Task: estimate the r²SCAN result for Ni6 Ta1 Zn5 (Cmmm).
Answer: states at Fermi level with spin-orbit coupling 0.39 per eV per atom and cohesive energy with spin-orbit coupling 3.76 eV/atom

Q: What does r²SCAN give for Ag2 Sn3 Y2 (Cmcm)?
A: The states at Fermi level with spin-orbit coupling is 0.27 per eV per atom.

Q: What does r2SCAN+rVV10 give for Bi2 Eu1 (I4₁/amd)?
A: The states at Fermi level with spin-orbit coupling is 0.50 per eV per atom.

Q: What does r²SCAN give for ordered Ba₀.₅Ca₀.₅Au₅ (Pmmm)?
A: The states at Fermi level with spin-orbit coupling is 0.36 per eV per atom.

Task: estimate the r²SCAN result for La4 N1 Sn2 (P2₁/m).
Answer: states at Fermi level with spin-orbit coupling 0.21 per eV per atom

Q: What does r²SCAN give for Al6 Nb1 W1 (P4/mmm)?
A: The states at Fermi level with spin-orbit coupling is 0.38 per eV per atom and the cohesive energy with spin-orbit coupling is 4.74 eV/atom.

Q: What does r²SCAN give for Ba1 Pt2 Y1 (P4/mmm)?
A: The states at Fermi level with spin-orbit coupling is 0.48 per eV per atom.

Q: What does r²SCAN give for Ca2 P3 Pt7 Ti1 (I4̄m2)?
A: The states at Fermi level with spin-orbit coupling is 0.44 per eV per atom and the cohesive energy with spin-orbit coupling is 5.26 eV/atom.